First-principles data

Within r2SCAN+rVV10, ScSnTe [P4/nmm, No. 129] is found to have a mean Bader charge (Sc) of 1.58 e, a mean Bader charge (Sn) of -0.47 e and a mean Bader charge (Te) of -1.11 e.
Within DFT (r2SCAN), Mn2Sb3 [R-3c, No. 167] is found to have a mean Bader charge (Mn) of 0.55 e and a mean Bader charge (Sb) of -0.37 e.
Within DFT (r2SCAN), Mn3N2 [R-3c, No. 167] is found to have a mean Bader charge (Mn) of 1.09 e and a mean Bader charge (N) of -1.64 e.
C12H12N2O16Yb2 [P-1, No. 2] was studied in r2SCAN+rVV10, where its mean Bader charge (N) equals -1.29 e, its mean Bader charge (H) equals 0.28 e, its mean Bader charge (Yb) equals 2.29 e, its mean Bader charge (C) equals 1.25 e and its mean Bader charge (O) equals -1.27 e.
Within DFT (r2SCAN), MgNb4Ir5 [P4/mmm, No. 123] is found to have a mean Bader charge (Mg) of 1.60 e, a mean Bader charge (Nb) of 1.29 e and a mean Bader charge (Ir) of -1.35 e.
Within DFT (r2SCAN), Fe3Co8Ga5 [R-3m, No. 166] is found to have a mean Bader charge (Fe) of 0.36 e, a mean Bader charge (Co) of -0.29 e and a mean Bader charge (Ga) of 0.25 e.
Within r2SCAN+U, KVOF3 [Pnma, No. 62] is found to have a mean Bader charge (K) of 0.91 e, a mean Bader charge (V) of 2.23 e, a mean Bader charge (O) of -0.87 e and a mean Bader charge (F) of -0.76 e.
SrCoO3 [C2/c, No. 15] was studied in r2SCAN+U, where its mean Bader charge (Sr) equals 1.67 e, its mean Bader charge (Co) equals 1.60 e and its mean Bader charge (O) equals -1.09 e.
Within DFT (r2SCAN), AgInGeS4 [I-4, No. 82] is found to have a mean Bader charge (Ag) of 0.42 e, a mean Bader charge (In) of 1.34 e, a mean Bader charge (Ge) of 1.42 e and a mean Bader charge (S) of -0.79 e.
Within r2SCAN+U, Mg2VO4 [I41/amd] is found to have a mean Bader charge (Mg) of 1.75 e, a mean Bader charge (V) of 2.15 e and a mean Bader charge (O) of -1.41 e.
ordered ScIn1.5Al0.5 [Cmmm, No. 65] was studied in DFT (r2SCAN), where its mean Bader charge (Sc) equals 1.34 e, its mean Bader charge (In) equals -0.81 e and its mean Bader charge (Al) equals -0.26 e.
Within r2SCAN+rVV10, Cs2CuHgBr5 [Cmc21, No. 36] is found to have a mean Bader charge (Cs) of 0.84 e, a mean Bader charge (Cu) of 0.53 e, a mean Bader charge (Hg) of 0.75 e and a mean Bader charge (Br) of -0.59 e.
Within DFT (r2SCAN), Y2Rh5SnSi2 [P4/mbm, No. 127] is found to have a mean Bader charge (Y) of 1.75 e, a mean Bader charge (Rh) of -0.97 e, a mean Bader charge (Sn) of 0.34 e and a mean Bader charge (Si) of 0.52 e.
CaCuP2O7 [P-1, No. 2] was studied in r2SCAN+U, where its mean Bader charge (Ca) equals 1.67 e, its mean Bader charge (Cu) equals 1.36 e, its mean Bader charge (P) equals 3.88 e and its mean Bader charge (O) equals -1.54 e.
Hf4PtN2 [Cmcm, No. 63] was studied in DFT (r2SCAN), where its mean Bader charge (Hf) equals 1.64 e, its mean Bader charge (Pt) equals -2.53 e and its mean Bader charge (N) equals -2.01 e.
Within DFT (r2SCAN), HfV4In [F-43m, No. 216] is found to have a mean Bader charge (Hf) of 1.08 e, a mean Bader charge (V) of -0.13 e and a mean Bader charge (In) of -0.57 e.
Within DFT (r2SCAN), ZrRhIn5 [P4/mmm] is found to have a mean Bader charge (Zr) of 1.20 e, a mean Bader charge (Rh) of -0.96 e and a mean Bader charge (In) of -0.05 e.
Within r2SCAN+rVV10, Na3PaSn2Te6 [C2/m, No. 12] is found to have a mean Bader charge (Na) of 0.85 e, a mean Bader charge (Pa) of 1.90 e, a mean Bader charge (Sn) of 0.77 e and a mean Bader charge (Te) of -1.00 e.
Sr4Pd5PtP6 [Immm, No. 71] was studied in DFT (r2SCAN), where its mean Bader charge (Sr) equals 1.42 e, its mean Bader charge (Pd) equals -0.34 e, its mean Bader charge (Pt) equals -0.46 e and its mean Bader charge (P) equals -0.58 e.
Within r2SCAN+rVV10, LaAsSe [P21/m] is found to have a mean Bader charge (La) of 1.75 e, a mean Bader charge (As) of -0.54 e and a mean Bader charge (Se) of -1.21 e.
Within DFT (r2SCAN), RbK2GdF6 [C2/m, No. 12] is found to have a mean Bader charge (Rb) of 0.91 e, a mean Bader charge (K) of 0.90 e, a mean Bader charge (Gd) of 2.30 e and a mean Bader charge (F) of -0.84 e.
Within r2SCAN+rVV10, B2 KBr is found to have a mean Bader charge (K) of 0.84 e and a mean Bader charge (Br) of -0.84 e.
Ce2GdRu2 [C2/c, No. 15] was studied in DFT (r2SCAN), where its mean Bader charge (Ce) equals 0.79 e, its mean Bader charge (Gd) equals 1.30 e and its mean Bader charge (Ru) equals -1.43 e.
ScZrB24 [R-3m, No. 166] was studied in DFT (r2SCAN), where its mean Bader charge (Sc) equals 1.78 e, its mean Bader charge (Zr) equals 1.99 e and its mean Bader charge (B) equals -0.16 e.
C30H32N2 [P-1, No. 2] was studied in r2SCAN+rVV10, where its mean Bader charge (C) equals 0.04 e, its mean Bader charge (H) equals 0.03 e and its mean Bader charge (N) equals -1.07 e.
ordered SiSe0.5S1.5 [Cm, No. 8] was studied in r2SCAN+rVV10, where its mean Bader charge (Si) equals 2.61 e, its mean Bader charge (Se) equals -1.15 e and its mean Bader charge (S) equals -1.36 e.
Within r2SCAN+U, TlCe(CO3)2 [C2/c] is found to have a mean Bader charge (Tl) of 0.85 e, a mean Bader charge (Ce) of 2.30 e, a mean Bader charge (C) of 2.36 e and a mean Bader charge (O) of -1.31 e.
NbPt2Cu [Pmmn, No. 59] was studied in DFT (r2SCAN), where its mean Bader charge (Nb) equals 1.62 e, its mean Bader charge (Pt) equals -0.87 e and its mean Bader charge (Cu) equals 0.11 e.
Pt2Cu5Al [Pbam] was studied in DFT (r2SCAN), where its mean Bader charge (Pt) equals -1.29 e, its mean Bader charge (Cu) equals 0.11 e and its mean Bader charge (Al) equals 2.04 e.
Sc3Ag2Zn [P4/mmm, No. 123] was studied in DFT (r2SCAN), where its mean Bader charge (Sc) equals 1.51 e, its mean Bader charge (Ag) equals -1.54 e and its mean Bader charge (Zn) equals -1.45 e.
NdSBr [P21/c, No. 14] was studied in r2SCAN+rVV10, where its mean Bader charge (Nd) equals 2.00 e, its mean Bader charge (S) equals -1.27 e and its mean Bader charge (Br) equals -0.73 e.
Within r2SCAN+rVV10, SrAu2Sb2 [P21/m, No. 11] is found to have a mean Bader charge (Sr) of 1.47 e, a mean Bader charge (Au) of -0.77 e and a mean Bader charge (Sb) of 0.03 e.